Simulation summary

[RPBE on rescaled r²SCAN geometries (VASP)] Al (Fm-3m, No. 225), Zn_Al at the (111) CTB, bulk site taken as the zero of energy (remark: not checked against measurements): site energy at 0.0 Å from the fault center (hexagonal stacking) = 0.002 eV, relative energy of the site with local cubic stacking at a distance of 2.3 Å from the middle of the fault = 0.004 eV, relative energy of the site with local cubic stacking at a distance of 4.6 Å from the middle of the fault = -0.007 eV
[LDA on r²SCAN+rVV10 geometries] the 180° domain wall on (31-40) in wurtzite CdSe, an IDB* with a kink every 3½ cells, whose step moves those kinks, at +3% biaxial strain across the polar axis (remark: not checked against measurements): wall energy = 93.5 mJ/m², domain-wall migration barrier per unit area = 38.7 mJ/m²
[LAK on r²SCAN geometries] amorphous multicomponent oxide with In, Ga and Zn cations in a mole ratio of 4:2:3, Zn atom (bonded to 4 O at 1.91 to 2.04 Å), melt-quench model no. 5, without defects (remark: such values missed their lab check; a learned potential made the glass): ⁶⁷Zn quadrupolar coupling constant C_Q = -18.8 MHz
[transition-state theory on rev-vdW-DF2//r²SCAN+rVV10] a-SiO2 slab with 4.1 surface OH per nm², reaction OH* + CF3COOH → O2CCF3* + H2O, 1.45 nm² supercell, gas pressure 10 Pa (remark: this method missed its lab check on sticking probabilities; one patch of a glass that a learned potential made; the slab has a lower form): Arrhenius activation energy of the reaction from the adsorbed state at 250 °C = 1.04 eV, log10 of the rate constant from the adsorbed state in s⁻¹ at 250 °C = 1.5, base-10 logarithm of the reverse rate coefficient in s⁻¹ at 250 °C = 5.1, log10 of the reactive sticking coefficient at 250 °C = -8.4
[r²SCAN+rVV10] Si(100)(2×1) with two H atoms per dimer (one on each Si), etch step (*Si)2(*SiH)SiF + HF(g) → (*Si)(*SiH)SiF2 + *SiH (HF breaking the Si-Si back bond; biaxially strained by +2%), 1.23 nm² surface cell (remark: its k-points omit Γ, so the gap may be too wide): HOMO level of the slab before the etch step (E_vac = 0) = -5.61 eV, energy of the lowest unoccupied state of the initial slab, referenced to vacuum = -4.00 eV
[DD-RSH-CAM] Ge, substitutional Br dopant (remark: an unsure finite-size correction; spin-orbit coupling matters here, and is left out; a charge may not be stable; this method missed its lab check): (+/0) donor level above the valence band = 0.38 eV, (+/0) donor level below the conduction band = 0.34 eV
[r²SCAN] interstitial Mg in organosilicate glass (SiCOH) with a CH3/Si ratio of 2/3, for q = 0, averaged over cells with only the lowest-energy site of each counted (remark: this method missed its lab check; the glass is a bond-switching model): first-neighbour distance of the Mg atom = 1.79 Å
[ωB97M-V/SMD//B3LYP-D4 with no outer waters] [CoCl2(H2O)4]⁺ in aqueous solution, singlet state, octahedral geometry (remark: a closed shell was kept, though an open one is lower): minimum cobalt–chlorine Wiberg bond index = 0.47, largest Wiberg index of any bond between cobalt and chlorine = 0.48, cobalt–water Wiberg bond order (WBO) = 0.34
[rev-vdW-DF2] CHCHO on Ni(111): net Bader charge of the adsorbate = -0.66 e, work function shift on adsorption at 1 adsorbate per 0.85 nm² = -0.39 eV, highest-frequency harmonic mode of the adsorbate = 2936 cm^-1
[HSE06 (partly with r²SCAN force constants) + T-matrix and Boltzmann transport] 4H-SiC, Rh replacing Si, 4H polytype, Si(h) site, q = +1, no phonon-carrier scattering, defect concentration 1×10²⁰ cm⁻³, directionally averaged (remark: the same calculation in r2SCAN missed its lab check on dopants that give free carriers; the defect's scattering is probably a little low; from a small supercell, whose images affect the defect strongly): lattice thermal conductivity at 300 K with defect scattering from force-constant changes only = 334 W m-1 K-1
[r²SCAN+rVV10//rev-vdW-DF2] the reaction cyclo[CCHCHCHCH]* + O* → cyclo[CCCHCHCH]* + OH* on Ru(10-11) (remark: not checked against measurements): energy change of the surface reaction, each species adsorbed on its own = 0.46 eV
[r²SCAN with HSE06 band edges] GeSi3 (P-4m2), Pt on Ge's site, an ordered alloy (remark: this method missed its lab check): max. stable charge state q = 1 e
[optB88-vdW//r²SCAN+rVV10] amorphous TiO2 with 4.1 OH per nm², reaction O-H* + Hf(NMe2)4 → O-Hf(NMe2)3* + HNMe2 (Hf(NMe2)4 = tetrakis(dimethylamido)hafnium) at a full inhibitor layer of (dimethylamino)trimethylsilane (bound by SiMe3(NMe2) + H* → SiC3H9* + C2H7N; 3.4 per nm²), less one molecule per cell,, 1.46 nm² cell (remark: not checked against measurements; one patch of a glass that a learned potential made): transition-state energy referenced to the reactants at infinite separation = -1.11 eV, E_a from the adsorbed state = 0.05 eV, transition-state destabilization by the inhibitor (positive if raised), inhibited minus uninhibited surface at their respective best sites = 1.06 eV, E(adsorbed products) − E(separated reactants) = -2.29 eV, ΔE_rxn (separated reactants → separated products) = -1.53 eV
[r²SCAN] bixbyite In2O3 (Ia-3, No. 206), F replacing O paired with Ga replacing In, net charge +1, at the In lattice position having 6 O atoms 2.13 to 2.23 Å away: QTAIM charge of a single In atom 4.4 Å away from the defect centre = 1.94 e
[ωB97M-V//ωB97X-D3(BJ)] gas-phase dissociative ionization e⁻ + Mo(NtBu)2Me → Mo(NtBu)Me + NtBu⁺ (rearranged) + 2 e⁻ (remark: not checked against measurements; the double hybrid and the other functionals disagree): E_th (thermochemical, 0 K) = 10.65 eV
[transition-state theory on rev-vdW-DF2//r²SCAN+rVV10] amorphous Si3N4 with surface densities of 4.3 NH2 and 4.3 NH per nm², (benzene)(1,3-cyclohexadiene)ruthenium adsorbed on a full inhibitor layer of acetic acid (bound by AcOH + NH2* → C2H3O2* + NH3; 4.3 per nm²), less one molecule per cell,, 1.16 nm² supercell (remark: not checked against measurements; one patch of a glass that a learned potential made; the slab has a lower form; with estimated vibrations): Arrhenius activation energy of molecular desorption at 250 °C = 0.61 eV, log10 of the rate constant for non-dissociative desorption in s⁻¹ at 150 °C = 10.6, log10 of the rate constant for non-dissociative desorption in s⁻¹ at 250 °C = 12.0, log10 of the rate constant for non-dissociative desorption in s⁻¹ at 350 °C = 13.0
[harmonic transition-state theory on rev-vdW-DF2] CCCC* → CCC* + C* on Si-terminated NbSi2(10-12) (remark: this method missed its lab check on barriers; the surface itself rearranges): log10 k_f(200 °C) in s⁻¹ = -2.5, log10 k_f(300 °C) in s⁻¹ = 0.3, log10 k_f(400 °C) in s⁻¹ = 2.3
[r²SCAN] N-doped GaAs (F-43m, 3.4×10²⁰ cm⁻³, 1.56% of As sites substituted), periodically repeated neutral dopants, lattice constants fixed at the undoped r2SCAN values, no SOC (remark: not checked against measurements): number of free carriers per dopant atom in the host bands = 0.00
[ωB97M-V/SMD//B3LYP-D4 with no outer waters] [Au(OH)2(H2O)2]⁺ in aqueous solution, singlet with a square-planar ligand arrangement: IAO charge on Au = 1.49 e, mean IAO partial charge on the OH ligands = -0.46 e, average IAO charge per water ligand = 0.22 e, most positive H atomic charge (IAO) = 0.462 e
[ωB97M-V/SMD//B3LYP-D4] TS1 for In–P bond cleavage in In(OH)2(H2O)-PH2 (InP cluster model) by aqueous OH⁻, 3 further explicit waters, etchant at 1 mol/L, hydrolysis; at this point: In-O forms and In-P breaks: WBI of the In–P bond to the leaving group = 0.13, net atomic charge of the indium centre from intrinsic atomic orbitals = 1.56 e, IAO charge on the leaving P = -0.65 e, Wiberg index of the developing In···O bond = 0.32
[r²SCAN] monoclinic Ga2O3, O self-interstitial paired with the O self-interstitial, charge -2, Ci symmetry, atom: one of the defect's two O, with 1 O and 2 Ga as neighbours: single-atom spring constant k_max along the stiffest direction with all other atoms clamped = 38.5 eV/Å², self-force constant along the middle principal axis with the rest of the lattice frozen = 22.5 eV/Å², on-site force constant along the softest direction (all other atoms fixed) = 4.44 eV/Å²
[ωB97M-V/C-PCM//B3LYP-D4 with no outer waters and a literature proton hydration energy] aqueous acid–base equilibrium [MnO2(OH)2] ⇌ H⁺ + [MnO3(OH)]⁻ (remark: the same calculation in ωB97M-V/SMD missed its lab check): −log₁₀ K_a (T = 25 °C) = -1.5
[r²SCAN+rVV10] the 180° domain wall on (11-20) in wurtzite GaN, the armchair inversion boundary, at -1% biaxial strain across the polar axis (remark: not checked against measurements; small changes of the gap are unreliable): calculated electronic band gap (of a single domain, on the supercell's k-mesh) = 2.41 eV, calculated electronic band gap (with the walls, on the supercell's k-mesh) = 2.49 eV, valence-band offset relative to a single domain = -0.02 eV, conduction band edge relative to a single domain's = 0.05 eV
[ωB97M-V//ωB97X-D3(BJ)] the gas-phase dissociation SiF3(Me-amd)⁻ → SiF3⁻ + Me-amd, Me-amd: N,N'-dimethylacetamidinato (remark: not checked against measurements; the ion is at best metastable; a dipole-bound anion wouldn't show in this basis): E_diss at 0 K = 2.17 eV
[optB88-vdW//r²SCAN+rVV10] TiN(100) (clean surface), reaction MoOF4 → MoOF3* + F* at a full inhibitor layer of acetylacetone (enol) (bound by Hacac → C5H7O2* + ½ H2; 3.4 per nm²), 1.78 nm² supercell (remark: not checked against measurements; its electronic state is in doubt; the adsorbed precursor is ionized, so this holds only at about one per cell): E_a from the adsorbed state = 1.70 eV
[r²SCAN+rVV10] single Li atom on free-standing 1L 1H-MoS2 with one S vacancy in the upper face at ε = +2% (biaxial tension), at the site where it settles coming from above (remark: this method missed its lab check): out-of-plane position relative to the sheet center plane = 2.40 Å
[r²SCAN on r²SCAN+rVV10 geometries] bare (010) surface of NiSi (space group Pnma, b < a and b < c), C atom (in CH3; bonded to 3 H, and to Si of the surface) of reacted AlMe2Cl (split into CH3AlCl (on Ni and Si) and CH3 (on Si)), surface coverage 0.89 nm⁻² (remark: the thin slab distorts; the surface is metastable, as it has a lower form; other products may be lower): ground-state q_Bader(C) = -0.69 e, q_Bader(C) with the core hole (hole charge included) = -1.41 e, ΔN_Bader of the adsorbate (core-hole state minus ground state, overestimates charge transfer) = 0.40
[HSE06 on r²SCAN geometries (VASP)] GaP (F-43m, No. 216), Al_Ga at the (110) APB, boundary with a lateral offset from the ideal structure, 0 charge state, energy at its bulk site set to zero (remark: not checked against measurements): E_seg (0.9 Å from the fault midplane, coordinated by 3 P + 1 Ga) = 0.305 eV, relative energy of the site adjacent to 4 phosphorus atoms at a distance of 2.9 Å from the middle of the fault = 0.009 eV, relative energy of the site adjacent to 4 phosphorus atoms at a distance of 4.9 Å from the middle of the fault = 0.003 eV
[r²SCAN] TiSi (Pnma), Al on Ti's site (remark: not checked against measurements): defect formation energy relative to the lowest-energy Al site at the Ti-rich limit where a native defect becomes spontaneous = 4.75 eV, defect formation energy relative to the lowest-energy Al site at the Si-rich limit where a native defect becomes spontaneous = 0.00 eV, relative formation energy of Al (most stable site = 0) at chemical potentials midway between the two limits = 1.24 eV
[transition-state theory on r²SCAN+rVV10] amorphous Al2O3 with 7.2 × 10¹⁴ F atoms/cm², tricarbonyl(trimethylenemethane)ruthenium adsorbed, 1.11 nm² supercell (remark: not checked against measurements; one patch of a glass that a learned potential made; the slab has a lower form): Arrhenius activation energy of molecular desorption at 250 °C = 0.99 eV, log10(ν_des / s⁻¹) for desorption of the intact molecule at 250 °C = 17.8, log10 of the rate constant for non-dissociative desorption in s⁻¹ at 150 °C = 5.9, log10 of the rate constant for non-dissociative desorption in s⁻¹ at 250 °C = 8.2, log10 of the rate constant for non-dissociative desorption in s⁻¹ at 350 °C = 9.7, log10 of the rate constant for non-dissociative desorption in s⁻¹ at 450 °C = 10.8
[LDA] anatase-phase TiO2 with 4 Al substituted for Ti and 2 O atoms removed in a cell of 8 formula units, lowest-energy arrangement identified, zero stress, space group P1, ideal anatase setting with a ≤ b, monodomain, clamped (constant-strain) response at 0 K (remark: the same calculation in r2SCAN+rVV10 missed its lab check; the anatase cell is probably only metastable; the anatase cell is partly reconstructed): smallest principal value of the zero-frequency dielectric tensor = 10.6, intermediate principal value of the static permittivity tensor = 15.2, largest principal static dielectric constant = 18.3
[r²SCAN] MoSi2 (I4/mmm, No. 139), C11b structure, (011)[100] shear, all other stress components relaxed (remark: this method missed its lab check; in r2SCAN an instability sets in before the peak): ideal shear strength (first maximum of the true stress) = 27.9 GPa, τ_ideal/G = 0.136